Computed values

compound; system; method; remark; O 1s binding energy shift in the initial-state approximation, relative to the O mean in the pristine film [eV]; O 1s binding energy shift in the initial-state approximation, relative to the same atom without the defect [eV]
InGaZnO4 in the amorphous phase; "O atom (bonded to 2 In and 1 Zn; 3.20 Å from the defect) at an O vacancy (charge +2; the missing O was bonded to 2 In, 1 Ga and 1 Zn; nearest metals Zn at 2.5 Å, In at 2.5 Å, Ga at 2.7 Å, In at 2.8 Å and Zn at 3.1 Å)"; DFT (r2SCAN); "not checked against measurements; a learned potential made the glass; without the cell's charged background, about 0.2 eV higher per unit of positive charge; with the core hole its sign may differ"; -0.20; 0.08